DFT results

SrFeCoSi2 (F222) by hybrid DFT (HSE06) => calculated band gap 0.00 eV
Pb3SrO4 (Pm-3m) by HSE03 => calculated band gap 0.00 eV